Calculated properties

| Formula | Space group | Case | Theory | Remark | Result | measured |
|---|---|---|---|---|---|---|
| ZnAl | R3̄m | - | LDA | doubtful: the k-mesh, or the interpolation on it, may be too coarse | N(E) within ~0.4 eV of EF 0.303 states/eV per atom | - |
| C15 HfW₂ | Fd3̄m | - | LAK | - | N(E) within ~0.4 eV of EF 0.392 states/eV per atom | - |
| AlN | - | (110)-oriented slab, thickness ≈ 9 Å | PBEsol | - | electron affinity 3.53 eV | - |
| ordered InSb₀.₅As₀.₅ | P4̄m2 | neutral arsenic vacancy defect, 32-atom simulation cell, with respect to the elemental phases | PBE | - | E_f 2.15 eV | - |
| (1 0 0)-oriented LaTe₂ surface | Pma2 | 15.8 Å thin film | vdW-DF | doubtful: it includes the strain energy of another functional's geometry | specific surface energy 0.59 J/m² | - |
| (112̄0)-oriented In₂AlSbAs₂ surface | P3m1 | 8.7 Å thin film | HSE06 | - | computed band gap Eg 1.59 eV | - |
| (112̄0)-oriented hexagonal-diamond Ge surface | - | hydrogen-terminated film, 12.0 Å thick | HSE06 | - | computed minimum direct band gap 1.640 eV | - |
| SrSnN2 | P4/nmm | - | SevenNet-0+D3(BJ) (machine-learned potential) | - | atomic volume 16.7 Å³ per atom | - |
| InAl3P2As2 | Pm | Sn substituting for P (next to 3 Al and 1 In), under +2.4% of biaxial strain in the (001) plane ({0001} on the underlying hexagonal axes), 1 in 8 | r2SCAN | - | computed largest energy gap near the Fermi level 0.959 eV; computed HOMO-LUMO energy gap ΔEHL 0.000 eV | - |
| Fe₁₂Pt₂SiGe | I4/mmm | - | MACE-MPA-0 (machine-learned potential) | - | bulk modulus K 162 GPa | - |
| Ti2SiGe | C2/m | - | r2SCAN | - | N(E) within ~0.2 eV of EF 0.483 states/eV per atom | - |
| (1 0 0)-oriented Mn₂Fe₂Co surface | C2/m | 11.5 Å thin film | r2SCAN | doubtful: it includes the strain energy of another functional's geometry | specific surface energy 1.94 J/m² | - |
| WCo2Ni2Si7 | R3m | - | LDA | doubtful: it includes the strain energy of another functional's geometry | heat of formation -0.44 eV per atom | - |
| CdI2-type H₂ZnO₂ | - | two-dimensional (2D) nanosheet, 2-layer | r²SCAN+D3(BJ) | - | electron affinity 1.01 eV | - |
| alpha-Sn | Fd-3m | - | LDA | doubtful | N(E) within ~0.2 eV of EF 0.029 states/eV per atom | - |
| Zr₂Si₂SeS | P4mm | - | PBEsol | doubtful | single-crystal elastic constant C44 88.14 GPa; VRH Poisson's ratio 0.225; aggregate compressional wave velocity VP 6.201 km/s; polycrystalline transverse sound velocity 3.694 km/s; θD from the mean sound velocity 470.4 K | - |
| hcp Cu | P63/mmc | (11-20) surface, 7.7 Å film | EAM (force field) | - | specific surface energy 2.09 J/m² | Cu (Fm-3m): mean surface energy 1.73 J/m² (at high temperature, zero creep) |
| ZrP2O7 | Pa-3 | N substituting for O (next to 2 P), 1 in 28 | PBE | - | unit-cell parameter a 8.530 Å; avg. dopant–NN distance (2 neighbors) 1.599 Å; change in average atomic volume 0.215 % | - |
| Si₃C | Imm2 | - | PBEsol | - | N(E) within ~0.4 eV of EF 0.170 states/eV per atom; Voigt–Reuss–Hill shear modulus 73.12 GPa; VRH Young's modulus 185.1 GPa; enthalpy of mixing ΔH_mix with respect to pure P63/mmc silicon and P63/mmc carbon 122.9 meV atom⁻¹; VRH Poisson's ratio 0.266; Vickers hardness predicted by an empirical model 11.04 GPa | - |
| In6SbAs4P | Cm | - | SevenNet-0 (machine-learned potential) | - | heat of formation -0.20 eV per atom | - |
| (0 0 1)-oriented InScAl₂O₆ surface | P2₁/c | 10.3 Å thin film | PBEsol | doubtful: it includes the strain energy of another functional's geometry | specific surface energy 1.10 J/m² | - |
| HfCr2 | P63/mmc | (10-10) surface, 13.0 Å film | r2SCAN | - | N(E) within ~0.2 eV of EF 0.897 states/eV per atom | - |
| (0 1 0)-oriented MgV₂O₆ surface | C2/m | 5.2 Å thin film | LAK | - | electron affinity 5.12 eV | - |
| Ga₃Al₂AsSb₄ | Imm2 | - | PBEsol | without LO-TO splitting | highest phonon wavenumber at q = 0 (without LO–TO splitting) 340 cm⁻¹ | - |
| L12 AgAu₃ | Pm3̄m | - | MACE-MPA-0 (machine-learned potential) | - | Voigt–Reuss–Hill shear modulus 23.45 GPa; VRH Young's modulus 65.96 GPa; maximum zone-centre vibrational frequency of the computational cell 135.1 cm⁻¹; enthalpy of mixing ΔH_mix with respect to pure Fm3̄m silver and Fm3̄m gold -41.18 meV atom⁻¹; VRH Poisson's ratio 0.406; aggregate compressional wave velocity VP 3.041 km/s | - |
| TiFeO₃ | R32 | - | PBE | - | N(E) within ~0.4 eV of EF 0.430 states/eV per atom; near-EF spin polarization -97.39 %; maximum spin magnetic moment on a single atom 3.623 Bohr magnetons | TiFeO3 (ilmenite, R-3): ordered moment 4 μB (for Fe) |
| TaTiSi2 | Pmmm | - | PW91 | - | N(E) within ~0.4 eV of EF 0.534 states/eV per atom; ΔH_mix relative to TiSi (Cmmm) and TaSi (Cmmm) 0.153 meV atom⁻¹ | - |
| PtTe2 | - | P substituting for Te in a sheet, 4.17% P | HSE06 | - | electron affinity 4.41 eV | - |
| (1 1 0)-oriented fcc Ni surface | - | 18.4 Å thin film | PBEsol | - | computed band gap Eg 0.00 eV | bulk Ni (Fm-3m): band gap 0 eV (a metal, no gap) |
| spinel MgRh₂O₄ | Fd3̄m | gold atom occupying a magnesium lattice site, 1 out of 8 | PBE | - | maximum spin magnetic moment on a single atom 0.069 Bohr magnetons | - |
| ordered Ga₀.₂₅Al₀.₇₅N | Pm | silicon atom occupying an aluminum lattice site (site 3 of 3), 1 out of 12 | PET-OMat-S (machine-learned potential) | - | energy of substitution 1.25 eV | - |
| Mg₃La₃TlGa₂ | P3 | neutral lanthanum-on-magnesium antisite, cell size N_atoms = 27 | PBEsol0 | doubtful | total spin moment ms of the cell 1 Bohr magnetons | - |